DFT results

With PBEsol ΔSCF on r2SCAN+rVV10 geometries, we obtain for a surface Co atom (bonded to 9 Co, and to O of the adsorbate; 0.2 Å above the adsorbate-free surface's top heavy atom) beside intact adsorbed iPrOH on clean Co(0001) surface (surface coverage 1.19 nm⁻²) (remark: its calibration, in a metal, may not carry over; about the mean of a spin-split line) a core-level Co 2p3/2 binding energy (from the Fermi level, calibrated to one measured line) of 778.21 eV.